First-principles data

amorphous SiO2 with 4.1 OH per nm², reaction [C5H9O2]* + MoCl5 → Cl* + [C5H9O2]MoCl4 at a full inhibitor layer of pivalic acid (bound by tBuCOOH + OH* → C5H9O2* + H2O; 2.8 per nm²), less one molecule per cell,, 1.45 nm² cell, gas at 10 Pa
functional: transition-state theory on r2SCAN+rVV10
remark: not checked against measurements; a higher saddle may lie on the way; an unconfirmed saddle; one patch of a glass that a learned potential made; the slab has a lower form; with estimated vibrations
log10 of the prefactor of the reaction from the adsorbed state in s⁻¹ (400 °C): 13.2
log10 of the rate constant of the reaction from the adsorbed state in s⁻¹ (400 °C): -4.7

Ru(0001) (clean surface), reaction HfI4 → HfI3* + I* at a full inhibitor layer of butylphosphonic acid (bound by BuPO3H2 → PC4H10O3* + ½ H2; 5.7 per nm²), cell footprint 1.57 nm², gas pressure set to 10 Pa
functional: transition-state theory on r2SCAN+rVV10
remark: not checked against measurements; from a constrained structure, not a true saddle; the inhibitors move aside, over an unknown barrier; the reference layer relaxed to a lower form; with estimated vibrations
log10 of the prefactor of the reaction from the adsorbed state in s⁻¹ (250 °C): 12.4
log10 of the rate constant of the reaction from the adsorbed state in s⁻¹ (250 °C): -50.0